Formula, Symmetry, Method, Result
TiNiRuIr, "Pmmm, No. 47", r²SCAN, calculated E_gap with SO coupling 0.00 eV
Cs2TaI4Br2, C2/m, r²SCAN+rVV10, Ta quadrupolar coupling magnitude 731 MHz; highest ν_NQR(Ta) 157 MHz; Br-site Vzz 14.8 ×10²¹ V/m²; asymmetry parameter of the electric field gradient at Br 0.01; Br quadrupolar coupling magnitude 111 MHz; highest ν_NQR(Br) 55.4 MHz
ZrCuZn, "Immm, No. 71", r²SCAN, mean atomic volume 15.8 A^3/atom
Ba2UTiS6, "C2/m, No. 12", r²SCAN+rVV10, enthalpy of formation -2.03 eV/atom
MgPt2RhO6, "Cmmm, No. 65", r²SCAN, size of the spin moment per rhodium atom with spin-orbit interaction included 0.34 μ_B; total ms (with SOC) 0.55 μB per formula unit
C16H11Cl3O5, "P-1, No. 2", r²SCAN+rVV10 shifted to the HSE06 gap, calculated offset of the absorption onset above the band gap 0.17 eV; direct absorption onset at α = 10 μm⁻¹ 2.38 eV; direct absorption coefficient at 589 nm 0.00 per μm; theoretical maximum power conversion efficiency of a 0.5 μm thick solar cell from direct absorption 13.6 %
CaFe2O4-type BaLa2O4, -, r²SCAN, average Ba Bader charge 1.52 e; average La Bader charge 2.07 e; average O Bader charge -1.42 e
Sc8CTe4S3, "R-3m, No. 166", r²SCAN, average Bader volume of Sc 11.4 Å3; average Bader volume of C 20.7 Å3; average Bader volume of Te 35.2 Å3; average Bader volume of S 25.8 Å3